Ca2Pt3Cu in P63/mmc by r2SCAN meta-GGA => colour CIELAB (L*) 77, colour CIELAB (a*) 2, colour CIELAB (b*) -2, colour CIELAB (C*) 3
HfMn6Ga6 in Imm2 by r2SCAN meta-GGA => nearest neighbours (Mn–Mn) 2.51 Å, nearest neighbours (Mn–Ga) 2.55 Å, nearest neighbours (Hf–Ga) 2.88 Å
VCo2Rh in P4/mmm by r2SCAN meta-GGA => colour CIELAB (L*) 86, colour CIELAB (a*) -2, colour CIELAB (b*) 0.00, colour CIELAB (C*) 2
SrMn4Cm3O12 in Pm by HSE06 hybrid DFT => computed gap of one spin 4.49 eV